DFT results

[PET-OMat-S (machine-learned potential)] NiPdZn2As2 [P-4m2]: Hill shear modulus = 24.61 GPa, Young's modulus (Voigt–Reuss–Hill average) = 68.40 GPa, elastic constant C11 = 140.6 GPa, elastic constant C12 = 70.89 GPa, elastic constant C13 = 94.03 GPa, elastic constant C33 = 131.6 GPa
[rev-vdW-DF2] HfZrTiS2Se4 [Cm]: average volume per atom = 23.4 A^3/atom
[r2SCAN] Cu5As [Cmmm]: electronic DOS in a window of about ±0.2 eV centered on the Fermi energy = 0.299 states/eV per atom, Hill shear modulus = 45.09 GPa, Young's modulus (Voigt–Reuss–Hill average) = 122.5 GPa, polycrystalline Poisson's ratio ν (Hill average) = 0.358, longitudinal acoustic velocity (polycrystalline average) = 4.802 km/s, transverse wave speed c_T in a polycrystalline solid = 2.258 km/s
[optB86b-vdW] trigonal BiGaSeO6 [P312, no. 149]: CBM effective mass = 0.82 m_0
[r2SCAN+SOC] tetragonal intermetallic AgRu2 [I4/mcm, no. 140]: E_form = 0.96 eV/atom
[PBEsol] tetragonal zinc tin silicide (Zn5SnSi) [P4/mmm, no. 123]: lowest zone-center optical phonon frequency (negative if imaginary) = 20.75 cm⁻¹
[rVV10] trigonal Ge3S2Se2Te2 [P3m1, no. 156]: E_form = -0.09 eV/atom
[rVV10] trigonal Hf4TiS6Se4 [P3m1, no. 156], -1% [1-100] uniaxial strain (remark: without LO-TO splitting): maximum zone-center phonon frequency (no LO-TO splitting) = 318 cm⁻¹
[PBEsol+D3(BJ)-ATM] cubic intermetallic MgHfIrGa [F-43m, no. 216]: bulk modulus B = 167 GPa
[HSE12s] tetragonal intermetallic YCuZnAl2 [I4mm, no. 107] (remark: without LO-TO splitting): maximum zone-center phonon frequency (no LO-TO splitting) = 300 cm⁻¹
[PBEsol] TiNb2Co6Ga3 [Immm]: bulk modulus B = 212 GPa
[r2SCAN+SOC] tetragonal gold indium palladium antimonide (Au2InPd2Sb) [P-4m2, no. 115]: electronic DOS in a window of about ±0.2 eV centered on the Fermi energy = 0.516 states/eV per atom